In experiments on MnGeO3 (ilmenite, R-3) at ambient pressure, a = 5.015, c = 14.331 Å. In experiments on MnGeO3 (orthopyroxene, Pbca) at ambient pressure, the density is 4.777 g/cm³ (calculated from lattice constants, X-ray diffraction). We ran r2SCAN meta-GGA on ilmenite-type MnGeO3 (#148) (10 GPa) and found that its cell parameter a is 4.953 Å, its lattice constant c is 14.04 Å, its theoretical density is 5.863 g/cm3, its average nearest-neighbour interatomic distance is 1.893 Å, its min. Mn–1NN distance is 2.049 Å and its d_max from Mn to its first coordination shell is 2.267 Å.